Simulation summary

Calculations on the (110) face of TiRhAs [F-43m] (4.1 Å film) with SevenNet-0 (machine-learned potential) yield a specific surface energy of 1.2 J/m2.

With r2SCAN, we obtain for As_Li (site 1 of 3) in Li7TaO6 [R3] (1 in 14) a substitution energy E_sub of 6.2 eV.

Calculations on the (110) face of AgIn4 [I4/m] (4.9 Å film) with PBEsol yield a WF of 4.3 eV.

With r2SCAN, we obtain for In_Nb in double perovskite Sr2AlNbO6 (1 in 4) (remark: doubtful) a net μ_spin per cell of 1.991 μ_B.

With HSE06, we obtain for a sheet of HfSHBr (remark: doubtful) an ionization potential of 7.2 eV.

With MS1, we obtain for K2Ni4Te3Se [Amm2] (remark: doubtful: it includes the strain energy of another functional's geometry) a formation energy of -0.4 eV atom⁻¹.

With optB86b-vdW, we obtain for the (001) face of AuAsTe [C2/m] (11.8 Å film) (remark: doubtful: it includes the strain energy of another functional's geometry) a specific surface energy of 0.6 J/m2.

With r2SCAN, we obtain for Cu2HgGeSe2Te2 [Fmm2] a formation energy of -0.2 eV atom⁻¹.